Relaxed structures from a DFT study of Be on Ga's site next to a vacancy of Ga in GaAs (F-43m)

They can include metastable forms, forms that only their symmetry keeps from distorting, and reference structures, such as a clean host or a free molecule. Many lattices were held, and may come from another functional. Learned potentials proposed many of the starting structures, and made any amorphous part.

A supercell with the defect (32 As, 1 Be and 30 Ga atoms, charge -1, net moment 3 μB), relaxed in r2SCAN:
63
Lattice="0 0 -11.3358 11.3362 0 0 0 -11.3362 0" pbc="T T T"
Ga 11.309 -0.044 -11.314
As 7.15 -4.171 -10.008
As 9.849 -1.5 -9.99
As 1.415 -9.925 -9.907
As 7.094 -9.94 -9.924
As 4.262 -7.068 -9.92
As 9.909 -7.069 -9.929
As 1.41 -4.241 -9.932
As 4.26 -1.429 -9.919
Ga 5.672 -8.509 -8.509
Ga 11.323 -8.489 -8.515
Ga 2.827 -5.651 -8.513
Ga 8.464 -5.618 -8.549
Ga 5.712 -2.845 -8.529
Ga 11.311 -2.795 -8.528
Ga 2.841 -0.012 -8.498
Ga 8.524 -0.044 -8.53
As 4.265 -9.936 -7.068
As 9.93 -9.925 -7.087
As 1.416 -7.082 -7.086
As 7.083 -7.069 -7.097
As 4.262 -4.256 -7.085
As 9.906 -4.241 -7.092
As 1.437 -1.428 -7.065
As 7.092 -1.417 -7.074
Ga 2.831 -8.505 -5.671
Ga 8.49 -8.491 -5.675
Ga 11.325 -5.651 -5.675
Ga 0.004 -0.011 -5.661
Ga 5.693 -5.642 -5.644
Ga 8.472 -2.86 -5.636
Ga 2.884 -2.808 -5.618
Ga 5.651 -0.042 -5.624
As 7.087 -9.918 -4.253
As 4.249 -7.082 -4.253
As 1.435 -9.936 -4.237
As 9.918 -7.068 -4.24
As 1.417 -4.256 -4.24
As 7.002 -4.179 -4.181
As 9.919 -1.429 -4.242
As 4.369 -1.517 -4.134
Ga 2.879 -0.042 -2.851
Ga 5.667 -8.497 -2.835
Ga 11.329 -8.509 -2.83
Ga 2.858 -5.642 -2.809
Ga 8.476 -5.601 -2.83
Be 5.672 -2.914 -2.831
Ga 11.309 -2.845 -2.79
Ga 8.478 -0.031 -2.817
As 6.914 -1.45 -1.588
As 4.321 -4.179 -1.501
As 4.249 -9.918 -1.415
As 9.914 -9.94 -1.408
As 1.405 -7.069 -1.419
As 7.081 -7.069 -1.421
As 9.83 -4.171 -1.353
As 1.428 -1.416 -1.411
Ga 2.827 -8.491 -0.012
Ga 8.494 -8.496 -0.009
Ga 5.672 -5.601 -0.026
Ga 11.289 -5.618 -0.038
Ga 2.866 -2.86 -0.031
Ga 5.685 -0.031 -0.024

A supercell with the defect (32 As, 1 Be and 30 Ga atoms, charge -1, net moment 3 μB), relaxed in HSE06:
63
Lattice="0 0 -11.3358 11.3362 0 0 0 -11.3362 0" pbc="T T T"
Ga 11.309 -0.044 -11.324
As 7.151 -4.178 -10.001
As 9.851 -1.504 -9.988
As 1.411 -9.928 -9.91
As 7.09 -9.939 -9.926
As 4.265 -7.064 -9.922
As 9.912 -7.073 -9.926
As 1.416 -4.242 -9.932
As 4.256 -1.427 -9.921
Ga 5.671 -8.508 -8.506
Ga 11.326 -8.492 -8.511
Ga 2.831 -5.653 -8.509
Ga 8.474 -5.627 -8.54
Ga 5.711 -2.837 -8.528
Ga 11.316 -2.806 -8.523
Ga 2.839 -0.01 -8.497
Ga 8.515 -0.045 -8.531
As 4.263 -9.936 -7.068
As 9.927 -9.928 -7.091
As 1.416 -7.081 -7.085
As 7.082 -7.067 -7.094
As 4.264 -4.252 -7.087
As 9.906 -4.242 -7.087
As 1.434 -1.428 -7.067
As 7.09 -1.416 -7.073
Ga 2.833 -8.505 -5.669
Ga 8.493 -8.491 -5.675
Ga 11.329 -5.652 -5.67
Ga 0.004 -0.01 -5.662
Ga 5.692 -5.64 -5.641
Ga 8.468 -2.861 -5.633
Ga 2.884 -2.805 -5.619
Ga 5.651 -0.042 -5.623
As 7.086 -9.917 -4.255
As 4.249 -7.081 -4.253
As 1.434 -9.936 -4.239
As 9.916 -7.063 -4.237
As 1.416 -4.251 -4.237
As 6.994 -4.172 -4.176
As 9.917 -1.427 -4.245
As 4.369 -1.519 -4.134
Ga 2.881 -0.042 -2.853
Ga 5.666 -8.5 -2.836
Ga 11.332 -8.508 -2.831
Ga 2.862 -5.64 -2.809
Ga 8.463 -5.602 -2.83
Be 5.667 -2.907 -2.836
Ga 11.31 -2.836 -2.79
Ga 8.479 -0.029 -2.822
As 6.902 -1.446 -1.599
As 4.326 -4.173 -1.508
As 4.247 -9.917 -1.416
As 9.912 -9.939 -1.413
As 1.408 -7.067 -1.42
As 7.081 -7.075 -1.421
As 9.838 -4.179 -1.351
As 1.431 -1.416 -1.412
Ga 2.827 -8.491 -0.009
Ga 8.496 -8.5 -0.006
Ga 5.672 -5.602 -0.038
Ga 11.299 -5.627 -0.028
Ga 2.87 -2.861 -0.034
Ga 5.68 -0.029 -0.023

A supercell with the defect (32 As, 1 Be and 30 Ga atoms, charge -1, net moment 3 μB), relaxed in PBEsol:
63
Lattice="0 0 -11.3358 11.3362 0 0 0 -11.3362 0" pbc="T T T"
Ga 11.282 -0.04 -11.325
As 7.18 -4.093 -10.065
As 7.061 -9.955 -9.95
As 9.807 -1.537 -10.031
As 1.4 -9.919 -9.922
As 4.258 -7.057 -9.926
As 9.896 -7.053 -9.942
As 1.393 -4.241 -9.939
As 4.256 -1.41 -9.938
Ga 8.418 -5.598 -8.581
Ga 5.7 -2.838 -8.553
Ga 8.513 -0.04 -8.555
Ga 5.659 -8.507 -8.514
Ga 11.311 -8.474 -8.527
Ga 2.82 -5.635 -8.518
Ga 11.296 -2.781 -8.542
Ga 2.831 0.001 -8.511
As 4.263 -9.94 -7.062
As 9.917 -9.919 -7.102
As 1.414 -7.071 -7.089
As 7.078 -7.06 -7.093
As 4.265 -4.236 -7.084
As 9.899 -4.24 -7.109
As 1.439 -1.429 -7.063
As 7.085 -1.417 -7.087
Ga 2.83 -8.494 -5.672
Ga 8.481 -8.495 -5.667
Ga 11.321 -5.635 -5.683
Ga 11.326 0.001 -5.671
Ga 5.69 -5.618 -5.636
Ga 8.471 -2.854 -5.647
Ga 2.891 -2.783 -5.611
Ga 5.65 -0.049 -5.62
As 4.252 -7.068 -4.25
As 1.44 -9.94 -4.239
As 7.099 -9.943 -4.231
As 9.912 -7.057 -4.244
As 1.418 -4.236 -4.238
As 7.004 -4.146 -4.164
As 9.899 -1.41 -4.246
As 4.411 -1.538 -4.091
Ga 2.882 -0.049 -2.852
Ga 5.661 -8.508 -2.841
Ga 11.323 -8.507 -2.843
Ga 2.865 -5.618 -2.813
Ga 8.488 -5.577 -2.82
Be 5.722 -2.856 -2.78
Ga 11.286 -2.838 -2.803
Ga 8.368 -0.138 -2.753
As 4.338 -4.146 -1.499
As 9.888 -9.955 -1.441
As 4.271 -9.943 -1.403
As 1.408 -7.06 -1.425
As 7.076 -7.059 -1.426
As 1.415 -1.416 -1.417
As 9.774 -4.092 -1.323
As 7.196 -1.737 -1.307
Ga 11.257 -5.598 -0.084
Ga 5.749 -0.138 -0.134
Ga 2.835 -8.495 -0.022
Ga 8.478 -8.511 -0.024
Ga 5.682 -5.577 -0.015
Ga 2.855 -2.854 -0.031

A supercell with the defect (32 As, 1 Be and 30 Ga atoms, charge -1, net moment 3 μB), relaxed in RPBE:
63
Lattice="0 0 -11.3358 11.3362 0 0 0 -11.3362 0" pbc="T T T"
Ga 11.273 -0.053 -11.32
As 7.206 -4.058 -10.095
As 9.774 -1.574 -10.064
As 7.062 -9.962 -9.951
As 1.394 -9.922 -9.924
As 4.265 -7.051 -9.927
As 9.893 -7.05 -9.945
As 1.393 -4.242 -9.94
As 4.255 -1.407 -9.936
Ga 8.415 -5.584 -8.593
Ga 5.706 -2.839 -8.559
Ga 11.288 -2.776 -8.551
Ga 8.518 -0.054 -8.566
Ga 2.829 -11.332 -8.51
Ga 5.661 -8.509 -8.515
Ga 11.309 -8.472 -8.53
Ga 2.82 -5.634 -8.516
As 4.264 -9.941 -7.059
As 9.914 -9.923 -7.109
As 1.412 -7.073 -7.089
As 7.08 -7.054 -7.099
As 4.268 -4.235 -7.085
As 9.898 -4.241 -7.11
As 1.436 -1.432 -7.066
As 7.086 -1.417 -7.086
Ga 11.328 -11.332 -5.673
Ga 2.83 -8.493 -5.672
Ga 8.483 -8.493 -5.669
Ga 11.321 -5.634 -5.682
Ga 5.693 -5.617 -5.634
Ga 8.471 -2.856 -5.643
Ga 2.897 -2.78 -5.605
Ga 5.65 -0.052 -5.616
As 4.252 -7.068 -4.25
As 1.442 -9.941 -4.238
As 7.102 -9.945 -4.228
As 9.911 -7.051 -4.237
As 1.417 -4.235 -4.234
As 6.997 -4.141 -4.153
As 9.902 -1.407 -4.247
As 4.424 -1.546 -4.077
Ga 2.886 -0.051 -2.851
Ga 5.662 -8.507 -2.84
Ga 11.323 -8.509 -2.841
Ga 2.868 -5.617 -2.81
Ga 8.489 -5.567 -2.81
Be 5.725 -2.862 -2.777
Ga 11.279 -2.839 -2.797
Ga 8.366 -0.149 -2.745
As 4.349 -4.141 -1.505
As 9.887 -9.962 -1.44
As 4.275 -9.945 -1.4
As 1.403 -7.053 -1.422
As 7.078 -7.06 -1.424
As 1.416 -1.417 -1.416
As 9.744 -4.058 -1.297
As 7.2 -1.773 -1.303
Ga 11.245 -5.584 -0.087
Ga 5.757 -0.149 -0.136
Ga 2.834 -8.493 -0.02
Ga 8.48 -8.514 -0.023
Ga 5.692 -5.567 -0.014
Ga 2.859 -2.856 -0.032
